Within rev-vdW-DF2, an ordered monolayer of the thiol C12H23F3S (R-SH → RS* + ½ H2, R = 12,12,12-trifluorododecyl) on pristine Cu(111) (3.04 molecules per nm², 1 per cell) (remark: not checked against measurements; without the metal adatoms that real thiolates bind) is found to have a reaction energy per molecule relative to the uncoated surface and gas-phase molecules (negative = favorable) of -2.13 eV and a grafting energy per unit area from the vapour onto the ungrafted surface (negative = favourable) of -6.5 eV/nm².